DFT results

Within DFT-HSE06, CuHgO2 in C2/m is found to have a theoretical band gap of 2.49 eV. YZrIrO6 in Pca2_1 was studied in DFT-r2SCAN, where its volume equals 12.0 Å³/atom. Within r2SCAN+U, SrBiCdFeO6 in R3 is found to have a largest atomic moment of 3.92 μB, a magnetisation of 0.00 T and a lead of parallel spins over the best other order of -59 meV per magnetic atom. Within DFT-r2SCAN, a (201)-oriented surface of B20 cobalt monosilicide (no spin) is found to have a surface energy of 2.27 J/m2. Within DFT-r2SCAN, BaYGe2 in P4/mmm (remark: the magnetic order is undecided) is found to have a net magnetic moment of 0.00 μB/atom. NaCa5MgNi3O12 in C2 was studied in DFT-r2SCAN, where its shear modulus equals 77 GPa and its Young's modulus equals 192 GPa. Within DFT-r2SCAN, NbGe6 in P-1 is found to have a formation energy of -0.03 eV/atom. Within a photovoltaic cell's simulation (drift-diffusion, with G0W0's gap and AMSET on r2SCAN's bands), MgGaAlSnAs4 in I-4 (light: sun, lifetime: 1, gap: G0W0, bands: semilocal) is found to have a cell efficiency in sunlight of 19.0 %, an open-circuit voltage in sunlight of 1.03 V, a short-circuit current per watt in sunlight of 222 mA/W and a fill factor in sunlight of 82 %.